{"formula": "MgY3Ir2RhZn2", "sg": "Amm2", "case": "(010) surface, 12.3 Å film", "xc": "DFT (r2SCAN)", "calculated Eg [eV]": 0.0}
{"formula": "MgZn2-type Na2Ba", "xc": "SG4", "DOS near EF (about ±0.4 eV) [states/eV per atom]": 0.853}
{"formula": "ordered Cd0.5Hg0.25Zn0.25Te", "sg": "Amm2, no. 38", "case": "Bi-on-Te substitution (next to 2 Cd and 2 Hg), substitution level 1/16", "xc": "BLYP", "calculated energy gap between occupied and unoccupied states [eV]": 0.000}
{"formula": "Mg3Y3AgZn2", "sg": "P31m, no. 157", "case": "neutral Y-site vacancy, 27-atom simulation cell, with respect to the elemental phases", "xc": "MACE-MPA-0 (machine-learned potential)", "formation enthalpy [eV]": 2.5}
{"formula": "YFeI", "sg": "C2/m", "xc": "r²SCAN+D3(BJ)", "calculated Eg [eV]": 0.0}
{"formula": "K2AgNiBr6", "sg": "R-3", "case": "(10-10) surface, 4.2 Å film", "xc": "DFT (PBEsol)", "E_vac − E_CBM [eV]": 6.2}
{"formula": "Sr2Ni5PdSn", "sg": "Cm", "xc": "PET-OMat-S (machine-learned potential)", "transverse acoustic velocity vT in polycrystalline form [km/s]": 1.893, "Debye temperature from elastic constants [K]": 242.9}
{"formula": "La5PSe4", "sg": "I4/mmm, no. 139", "xc": "HISS", "DOS near EF (about ±0.2 eV) [states/eV per atom]": 0.375}
{"formula": "scheelite-type CaMoO4", "case": "(1 0 1)-oriented surface, thickness t = 9.5 Å", "xc": "vdW-DF2", "E_vac − E_CBM [eV]": 2.8}
{"formula": "ordered Sn0.4Ge0.6", "sg": "Cm, no. 8", "case": "As-on-Sn substitution (site 1 of 4), substitution level 1/12", "xc": "hybrid DFT (HSE06)", "substitutional energy [eV]": 0.6}
{"formula": "rhombohedral PrAlO3", "case": "(11-20)-oriented surface, thickness t = 5.3 Å", "xc": "DFT (r2SCAN)", "IP [eV]": 4.4}
{"formula": "MgB2C2", "sg": "Pnnm, no. 58", "case": "(0 0 1)-oriented surface, thickness t = 8.3 Å", "xc": "DFT (r2SCAN)", "IP [eV]": 5.2}
{"formula": "ordered Sc0.625In0.375N", "sg": "P4mm, no. 99", "case": "S-on-N substitution (site 8 of 8), x_S = 3.12%", "xc": "DFT (PBEsol)", "remark": "doubtful", "total magnetic moment per cell [μ_B]": 0.105, "highest spin moment of any atom [μ_B]": 0.017}
{"formula": "Y2SnN", "sg": "P6_3/mmc, no. 194", "xc": "hybrid DFT (HSE06)", "DOS near EF (about ±0.4 eV) [states/eV per atom]": 0.287}
{"formula": "Co4Pt5Cu", "sg": "P4/mmm, no. 123", "case": "Fe-on-Co substitution (site 2 of 2), x_Fe = 25%", "xc": "DFT (r2SCAN)", "lattice parameter a [Å]": 2.702, "unit cell dimension c [Å]": 18.46, "doped-site bond distance d_avg, averaged over the 12 nearest neighbours [Å]": 2.682, "atomic volume change ΔΩ/Ω0 [%]": 0.821}
{"formula": "GaAl3P2Sb2", "sg": "Cm", "case": "(010) surface, 8.2 Å film", "xc": "hybrid DFT (HSE06)", "calculated Eg^dir [eV]": 1.878}
{"formula": "Cs2Rh2NiS4", "sg": "Fmmm, no. 69", "case": "(1 1 0)-oriented surface, thickness t = 5.1 Å", "xc": "DFT (r2SCAN)", "highest spin moment of any atom [μ_B]": 0.811}
{"formula": "Ti2MoC3", "sg": "Pnma, no. 62", "case": "Ta-on-Ti substitution (site 1 of 2), substitution level 1/16", "xc": "hybrid DFT (HSE06)", "remark": "doubtful: the cell isn't fully relaxed", "substitutional energy [eV]": 0.6}
{"formula": "zircon-type GdVO4", "case": "H-on-O substitution, substitution level 1/24", "xc": "DFT (r2SCAN)", "total magnetic moment per cell [μ_B]": 43, "highest spin moment of any atom [μ_B]": 6.935}
{"formula": "NiSeS", "sg": "P2_13, no. 198", "xc": "DFT (r2SCAN)", "DOS near EF (about ±0.4 eV) [states/eV per atom]": 0.694}
{"formula": "Zr3VC2", "sg": "P6_3/mmc, no. 194", "xc": "HISS", "remark": "not the ground state", "DOS near EF (about ±0.4 eV) [states/eV per atom]": 0.356, "spin polarization P close to the Fermi level [%]": -12.53, "highest spin moment of any atom [μ_B]": 2.394}
{"formula": "Pt5Cu", "sg": "Cmmm, no. 65", "case": "(0 1 0)-oriented surface, thickness t = 5.8 Å", "xc": "DFT (PBEsol)", "vacuum work function [eV]": 5.8}
{"formula": "TaNb4Fe", "sg": "C2/m", "xc": "DFT (r2SCAN)", "cell volume per atom [Å3/atom]": 17}
{"formula": "PuAl4", "sg": "Imma, no. 74", "case": "(1 0 0)-oriented surface, thickness t = 6.6 Å", "xc": "DFT (PBEsol)", "remark": "not the ground state", "DOS near EF (about ±0.2 eV) [states/eV per atom]": 1.690, "spin polarization P close to the Fermi level [%]": 68.29, "highest spin moment of any atom [μ_B]": 5.100}
{"formula": "Ta11W", "sg": "Cmmm, no. 65", "case": "(0 1 0)-oriented surface, thickness t = 6.9 Å", "xc": "DFT (r2SCAN)", "specific surface energy [J/m^2]": 2.6}
{"formula": "CdZn2S3", "sg": "Imm2, no. 44", "case": "Ga-on-Cd substitution, substitution level 1/5", "xc": "PET-OMAD-S (machine-learned potential)", "substitutional energy [eV]": 0.5}
{"formula": "ordered In0.875Ga0.125Sb", "sg": "Pmm2, no. 25", "case": "neutral H interstitial, supercell size: 32 atoms", "xc": "hybrid DFT (HSE06)", "calculated energy gap between occupied and unoccupied states [eV]": 0.000}
{"formula": "Cd8S7Se", "sg": "P3m1", "case": "neutral Se-on-S antisite (site 1 of 7), 48-atom cell, from the pure elements", "xc": "r²SCAN-L", "remark": "doubtful: it includes the strain energy of another functional's geometry", "formation enthalpy [eV]": 0.2}
{"formula": "TiRhGe", "case": "(11-20)-cut slab, slab thickness of about 9 Å, indexed in the ordered cell, Rh atoms nearest the surface replaced with Cu", "xc": "DFT (r2SCAN)", "vacuum work function [eV]": 4.4}
{"formula": "Y3Ir7B2", "sg": "C2/m, no. 12", "case": "neutral Y-site vacancy (20-fold site), 36-atom simulation cell, with respect to the elemental phases", "xc": "DFT (r2SCAN)", "formation enthalpy [eV]": 4.4}
{"formula": "Ta3TiC4", "sg": "I4/mmm", "case": "(100) surface, 11.0 Å film", "xc": "TM", "remark": "doubtful: it includes the strain energy of another functional's geometry", "specific surface energy [J/m^2]": 2.0}
{"formula": "BaCrS2", "sg": "P4/nmm, no. 129", "case": "(1 0 0)-oriented surface, thickness t = 9.1 Å", "xc": "HISS", "remark": "doubtful: it includes the strain energy of another functional's geometry", "specific surface energy [J/m^2]": 0.6}